Computed values

crystal & symmetry & method & computed band gap [eV] & experiment \\
\hline
CaPb$_{2}$Br$_{6}$ & R$\bar{3}$m, no. 166 & hybrid DFT (HSE06) & 3.52 & - \\
Ca$_{4}$Pt$_{3}$Au & Pmm2, no. 25 & DFT (r2SCAN) & 0.00 & - \\
RbCeNiF$_{6}$ & P$\bar{3}$1c, no. 163 & hybrid DFT (HSE06) & 4.29 & - \\
CaAu$_{2}$Ge & Pnma, no. 62 & hybrid DFT (HSE06) & 0.00 & - \\
La$_{2}$InGaO$_{6}$ & P2$_{1}$/c, no. 14 & hybrid DFT (HSE06) & 4.89 & - \\
MgZrP$_{2}$ & R$\bar{3}$m, no. 166 & hybrid DFT (HSE06) & 0.00 & - \\
Mn$_{2}$PtS$_{6}$ & C2/m, no. 12 & hybrid DFT (HSE06) & 1.09 & - \\
Nb$_{15}$MoO$_{41}$ & C2, no. 5 & hybrid DFT (HSE06) & 0.00 & - \\
RaPtTeO6 & P312 & hybrid DFT (HSE06) & 3.92 & - \\
C18H14BrNO2S & P-1 & r2SCAN+rVV10 & 3.21 & - \\
Y4ScZn5 & P4/mmm & DFT (r2SCAN) & 0.00 & - \\
LaCu4As2 & P42/mnm & DFT (r2SCAN) & 0.00 & - \\
LiBaNpSe3 & Cmcm & hybrid DFT (HSE06) & 1.30 & - \\
CaLa$_{2}$Sn$_{2}$ & P4/mbm, no. 127 & hybrid DFT (HSE06) & 0.00 & - \\
CuGa$_{5}$S$_{8}$ & C2, no. 5 & hybrid DFT (HSE06) & 2.09 & CuGa5S8 (amorphous): band gap = 2.0 eV (film, spray pyrolysis) \\
ZrRhAg$_{2}$ & I4/mmm, no. 139 & DFT (r2SCAN) & 0.00 & - \\
Hg$_{3}$(AsO$_{4}$)$_{2}$ & P2$_{1}$/c, no. 14 & hybrid DFT (HSE06) & 2.63 & - \\
Cs$_{2}$BeBr$_{4}$ & P2$_{1}$/m, no. 11 & hybrid DFT (HSE06) & 5.70 & - \\
BiInS & C2/m, no. 12 & hybrid DFT (HSE06) & 0.96 & - \\
SrSn4Se6 & P1 & hybrid DFT (HSE06) & 1.38 & - \\
Ni$_{2}$Si$_{3}$ & P6$_{3}$/mmc, no. 194 & DFT (r2SCAN) & 0.00 & - \\
La2RhPd4Sb3 & P-4m2 & hybrid DFT (HSE06) & 0.00 & - \\
Yb2MgReO6 & P21/c & hybrid DFT (HSE06) & 1.29 & - \\
NaCaScCl$_{6}$ & P$\bar{3}$1c, no. 163 & hybrid DFT (HSE06) & 5.48 & - \\